CrAuGeS4 (space group P2/m) was studied in r²SCAN, where its mass density equals 4.95 g/cm³, its signed distance to the hull of all other phases (positive above) equals 71 meV per atom and its cohesive energy equals 3.76 eV atom⁻¹. Within r²SCAN+rVV10, scandium trichloride (ScCl3) (space group R-3) is found to have a mass density of 2.46 g/cm³, a signed distance to the hull of all other phases (positive above) of -741 meV per atom and a cohesive energy of 4.55 eV atom⁻¹. When it is measured, the density is 2.39 g/cm³ (rhombohedral, 298 K, X-ray density) and the cohesive energy is 4.45 eV per atom (heats of formation).